Computed values

NiMg (P4/mmm); r²SCAN; density: 5.05 g/cm³; energy above competing phases: 58 meV/atom; cohesive energy: 3.26 eV/atom; states at Fermi level: 0.34 per eV per atom
tenorite (CuO); HSE (remark: without spin-orbit coupling); density-of-states mass of the holes in HSE06: 1.49 mₑ; complexity factor of the holes in HSE06: 1.2; hole mass in HSE06, in the lightest direction: 0.76 mₑ; hole mass in HSE06, in the heaviest direction: 3.37 mₑ; least vertical distance from the holes' band to the next, near its edge, in HSE06: 1.42 eV; assured complexity factor of the holes in HSE06: 1.2
ScCuSe2 (P3m1), temperature: 300; Boltzmann equation in PET-MAD, on a structure that the potential relaxed and DFT didn't; share of the lattice thermal conductivity that is tunnelling between modes at 300 K by the Boltzmann equation in a learned potential: 3.33 %; share of the heat-carrying phonons' scattering that is by four-phonon collisions at 300 K by the Boltzmann equation in a learned potential: 9.3 %; free path beyond which half of the heat is carried at 300 K by the Boltzmann equation in a learned potential: 49.0 nm; lattice thermal conductivity along a at 300 K by the Boltzmann equation in a learned potential: 4.46 W/(m K); lattice thermal conductivity along b at 300 K by the Boltzmann equation in a learned potential: 4.46 W/(m K); lattice thermal conductivity along c at 300 K by the Boltzmann equation in a learned potential: 3.01 W/(m K)
chalcopyrite ZnGeSb2(211); r²SCAN; surface energy: 0.6 J/m²